{"compound": "orthorhombic Ti5As2S(100) surface", "space_group": "Pbam, no. 55", "system": "t_film = 10.2 Å", "method": "rMS-RPBEl", "calculated band gap [eV]": 0.00}